Simulation summary

We ran PBEsol on r2SCAN+rVV10 geometries on a shorted capacitor of polar (Pca21) Hf0.5Zr0.5O2 (001) between Ti-ended TiN(111) electrodes (8 cation planes thick, ordered alloy, rock-salt TiN strained to fit the film, abrupt single-domain model, polarization counted from cubic fluorite, with Nb in place of the metal of the electrode's first plane at its top interface, polarized away from the top interface) (remark: not checked against measurements; the film became distorted at an interface; the reference film became distorted at an interface) and found that its shift of the electron Schottky barrier at the upper interface relative to the unmodified interface is 0.06 eV.